Computed values

DFT-LDA run on PbSc [Pnma] (remark: doubtful: it includes the strain energy of another functional's geometry) finished: energy of formation = -0.42 eV/atom
PBEsol+D3(BJ)-ATM run on Hf3Si2N [P-3m1] finished: energy of formation = -0.91 eV/atom
SCAN run on C2SiSn [R3m] (remark: doubtful: it includes the strain energy of another functional's geometry) finished: energy of formation = 0.65 eV/atom
DFT (r2SCAN) run on HgZnSi2O6 [P3m1] finished: energy of formation = -1.56 eV/atom
DFT (PBEsol) run on GaNi3 [I4/mmm] finished: energy of formation = -0.30 eV/atom
r²SCAN-L run on AlSe2Ta2 [R-3m] (remark: doubtful: it includes the strain energy of another functional's geometry) finished: energy of formation = -0.40 eV/atom
BEEF-vdW run on CoRh2Ru2 [R3m] (remark: doubtful: it includes the strain energy of another functional's geometry) finished: energy of formation = 0.11 eV/atom
hybrid DFT (HSE06) run on Cd2HgS2Te [I-4m2] (remark: doubtful: it includes the strain energy of another functional's geometry) finished: energy of formation = -0.48 eV/atom
DFT (PBEsol) run on Cd2Ge3O8 [C2/m] finished: energy of formation = -1.61 eV/atom
BLYP run on Ba2Ir3Pt [Cm] (remark: doubtful: it includes the strain energy of another functional's geometry) finished: energy of formation = -0.35 eV/atom
DFT (r2SCAN) run on Ga2GeO5 [C2/c] finished: energy of formation = -1.90 eV/atom
BEEF-vdW run on AgIn2Ni2Pd [Amm2] (remark: doubtful: it includes the strain energy of another functional's geometry) finished: energy of formation = -0.03 eV/atom
TM run on C2H7N3O2 [P-1] (remark: doubtful: it includes the strain energy of another functional's geometry) finished: energy of formation = -0.24 eV/atom
DFT (r2SCAN) run on W2TiMoS8 [P3m1] (remark: doubtful: it includes the strain energy of another functional's geometry) finished: energy of formation = -1.02 eV/atom
DFT (r2SCAN) run on Cu2MgY2 [P4/mbm] finished: energy of formation = -0.25 eV/atom
hybrid DFT (HSE06) run on CsO4Rb2Rh [I-4m2] finished: energy of formation = -1.02 eV/atom
DFT (PBEsol) run on GeMnMoV [F-43m] (remark: not the ground state) finished: energy of formation = -0.12 eV/atom
OFR2 run on GeInP [Cm] (remark: doubtful: it includes the strain energy of another functional's geometry) finished: energy of formation = 0.11 eV/atom
DFT (r2SCAN) run on Rh2Co2PtAl5 [C2/m] (remark: doubtful: it includes the strain energy of another functional's geometry) finished: energy of formation = -0.87 eV/atom
r²SCAN+D3(BJ) run on Mo3SSe7Sn [Pm] finished: energy of formation = -0.49 eV/atom
DFT-LDA run on Cu3KS2 [R-3m] (remark: doubtful: it includes the strain energy of another functional's geometry) finished: energy of formation = -0.39 eV/atom
TM run on NbO8Ti2Zr [P422] (remark: doubtful: it includes the strain energy of another functional's geometry) finished: energy of formation = -3.06 eV/atom
DFT (PBEsol) run on V2MoNi [P4/mmm] finished: energy of formation = -0.08 eV/atom
AM05 run on Ba3Mn2O9Sc [P-3m1] (remark: doubtful: it includes the strain energy of another functional's geometry) finished: energy of formation = -2.56 eV/atom